When ICl3F12 (Cm) is calculated with rev-vdW-DF2, the energy of mixing from IF3 and ClF3 in the Cmc21 structure is 6.895 meV/atom and the hole mass (harmonic mean over directions) is 3.345 m_e.